compound  space group  method  remark  result
Sc$_6$SiTe$_2$  Pnma, No. 62  DFT (r2SCAN)  metallic, and in good metals electrons carry most of the heat  B/G ratio 1.49; longitudinal wave velocity 5.63 km s⁻¹; transverse elastic wave velocity v$_t$ 3.35 km s⁻¹; Debye sound velocity v$_D$ 3.71 km s⁻¹; θ$_{Debye}$ 389 K; minimum lattice thermal conductivity κ$_{min}$ 0.85 W/(m·K)
Sr$_4$Au$_2$N  I4/mmm, No. 139  DFT (r2SCAN)  -  average volume per atom 29.4 Å3/atom